Computed values

With HSE03, we obtain for a (100)-oriented ordered InCl<sub>0.6</sub>I<sub>0.4</sub> surface (space group C2/m) (6.3 Å film) an E<sub>vac</sub> − E<sub>VBM</sub> of 5.13 eV.
Calculations on Y<sub>2</sub>Au (space group Pnma) with OFR2 yield an average DOS within approximately ±0.4 eV of the Fermi level of 0.847 states/eV per atom.
With v2-sregTM, we obtain for a (110)-cut slab of CaNbRh<sub>2</sub> (about 9 Å thick (on the ordered crystal's own axes)) an average DOS within approximately ±0.2 eV of the Fermi level of 0.811 states/eV per atom.
With PBEsol+DMFT, we obtain for VAu<sub>15</sub>Cu<sub>16</sub> (space group I4/mmm) a maximum dynamically screened moment of a d shell in the paramagnetic state of 3.076 Bohr magnetons and a largest equal-time local magnetic moment of any d shell of 3.324 Bohr magnetons.